* KI [Fm-3m]: B3LYP bulk modulus 10 GPa; vs experiment: bulk modulus 11.7 GPa